First-principles data

[PET-MAD-S 1.6 (machine-learned potential)] ZnSiSb2 (I-42d): elastic stiffness constant C44 = 39.80 GPa, highest Gamma-point phonon wavenumber of the calculated cell = 340.1 cm⁻¹, ν_VRH = 0.267, v_L (polycrystal) = 4.350 km s⁻¹, transverse elastic wave velocity in the polycrystal = 2.454 km s⁻¹, Debye temperature (elastic) = 269.4 K
[PET-OMat-S (machine-learned potential)] IrPtSn4 (P4/mmm): elastic stiffness constant C44 = 21.23 GPa, ν_VRH = 0.380, v_L (polycrystal) = 3.497 km s⁻¹, transverse elastic wave velocity in the polycrystal = 1.538 km s⁻¹, Debye temperature (elastic) = 182.5 K